[r²SCAN] intermetallic NbVPt2 (P4/mmm, tetragonal): N(E_F) including spin-orbit coupling = 0.54 per eV per atom, cohesive energy including spin-orbit coupling = 5.97 eV atom⁻¹
[r²SCAN] Y2AuZn3 (Fmmm): N(E_F) including spin-orbit coupling = 0.58 per eV per atom
[r²SCAN+rVV10] intermetallic Sr6RhBi2 (P21/c, monoclinic): N(E_F) including spin-orbit coupling = 0.22 per eV per atom
[r²SCAN] intermetallic MgAu5Zn6 (Immm, orthorhombic): N(E_F) including spin-orbit coupling = 0.22 per eV per atom
[r²SCAN+rVV10] Sn6PSe3S2 (C2/m, monoclinic): N(E_F) including spin-orbit coupling = 0.28 per eV per atom
[r²SCAN] HfFeBC (P4/nmm, tetragonal): N(E_F) including spin-orbit coupling = 0.23 per eV per atom, cohesive energy including spin-orbit coupling = 6.68 eV atom⁻¹
[r²SCAN] V6AlSn (Pm-3): N(E_F) including spin-orbit coupling = 0.81 per eV per atom
[r²SCAN] manganese iridium zinc boride (MnIr5Zn2B2) (P4/mbm, tetragonal): N(E_F) including spin-orbit coupling = 0.27 per eV per atom, cohesive energy including spin-orbit coupling = 5.30 eV atom⁻¹
[r²SCAN] ordered Ta1.5Nb1.5Ru (Immm, orthorhombic): N(E_F) including spin-orbit coupling = 0.42 per eV per atom, cohesive energy including spin-orbit coupling = 7.00 eV atom⁻¹
[r²SCAN] scandium tungsten iron boride (Sc2WFe5B2) (P4/mbm, tetragonal): N(E_F) including spin-orbit coupling = 0.80 per eV per atom, cohesive energy including spin-orbit coupling = 5.23 eV atom⁻¹
[r²SCAN] intermetallic V2AuGa (P4/mmm, tetragonal): N(E_F) including spin-orbit coupling = 0.35 per eV per atom
[r²SCAN] HfTiMnCo (F-43m): N(E_F) including spin-orbit coupling = 0.33 per eV per atom, cohesive energy including spin-orbit coupling = 4.84 eV atom⁻¹
[r²SCAN] TiWMn2 (Fm-3m): N(E_F) including spin-orbit coupling = 0.22 per eV per atom, cohesive energy including spin-orbit coupling = 4.75 eV atom⁻¹
[r²SCAN] intermetallic CaLa5Au6 (Immm, orthorhombic): N(E_F) including spin-orbit coupling = 0.73 per eV per atom
[r²SCAN+rVV10] La2YBi3 (I4/mmm): N(E_F) including spin-orbit coupling = 0.16 per eV per atom
[r²SCAN] intermetallic Sc4MgIr3 (R-3m, rhombohedral): N(E_F) including spin-orbit coupling = 0.30 per eV per atom, cohesive energy including spin-orbit coupling = 5.51 eV atom⁻¹
[r²SCAN] manganese rhodium titanium telluride (MnRhTiTe4) (P1, triclinic): N(E_F) including spin-orbit coupling = 0.36 per eV per atom
[r²SCAN] intermetallic ZrTaNb2 (P4/mmm, tetragonal): N(E_F) including spin-orbit coupling = 1.55 per eV per atom, cohesive energy including spin-orbit coupling = 6.38 eV atom⁻¹
[r²SCAN] intermetallic Nb4WIr5 (P4/mmm, tetragonal): N(E_F) including spin-orbit coupling = 0.75 per eV per atom, cohesive energy including spin-orbit coupling = 7.02 eV atom⁻¹
[r²SCAN] intermetallic Hf3Ti2Al3 (P63/mcm, hexagonal): N(E_F) including spin-orbit coupling = 0.86 per eV per atom, cohesive energy including spin-orbit coupling = 5.16 eV atom⁻¹
[r²SCAN] intermetallic Sr3Au4 (R-3, rhombohedral): N(E_F) including spin-orbit coupling = 0.43 per eV per atom
[r²SCAN] ytterbium niobium fluoride (YbNbF7) (P21/m, monoclinic): N(E_F) including spin-orbit coupling = 1.00 per eV per atom
[r²SCAN] TaCuGa (I4/mmm): N(E_F) including spin-orbit coupling = 0.38 per eV per atom
[r²SCAN] lanthanum platinum zinc silicide (LaPtZn2Si) (Imm2, orthorhombic): N(E_F) including spin-orbit coupling = 0.48 per eV per atom, cohesive energy including spin-orbit coupling = 4.05 eV atom⁻¹
[r²SCAN] terbium rhenium carbide (Tb2ReC2) (Pnma, orthorhombic): N(E_F) including spin-orbit coupling = 0.37 per eV per atom
[r²SCAN] intermetallic LaTi2Ir2 (I4/mmm, tetragonal): N(E_F) including spin-orbit coupling = 1.13 per eV per atom, cohesive energy including spin-orbit coupling = 6.06 eV atom⁻¹
[r²SCAN] cobalt manganese telluride (Co3MnTe4) (P-43m, cubic): N(E_F) including spin-orbit coupling = 0.15 per eV per atom
[r²SCAN] YPtSi3 (I4mm): N(E_F) including spin-orbit coupling = 0.30 per eV per atom, cohesive energy including spin-orbit coupling = 5.40 eV atom⁻¹
[r²SCAN] Hf4PdCu (P4/mmm): N(E_F) including spin-orbit coupling = 0.60 per eV per atom
[r²SCAN+rVV10] Y5GaTe4 (I4/m): N(E_F) including spin-orbit coupling = 0.36 per eV per atom
[r²SCAN] Pt6Zn8Al (R-3): N(E_F) including spin-orbit coupling = 0.35 per eV per atom, cohesive energy including spin-orbit coupling = 3.59 eV atom⁻¹
[r²SCAN] intermetallic SrMgAu4Sn2 (R-3m, rhombohedral): N(E_F) including spin-orbit coupling = 0.33 per eV per atom